Simulation summary

- a bilayer of ZrSSe (Se-Zr-S from the bottom) on GaSe in AbbA AcB stacking, sites lettered from the bottom, anions in capitals, strained to a common lattice: DFT (LDA) (remark: not checked against measurements) energy with respect to the AbbA BaC stacking configuration 53.08 meV per unit cell, van der Waals gap (distance between facing atomic planes) 3.629 Å, dipole potential step (upper vacuum relative to lower vacuum) -124.0 mV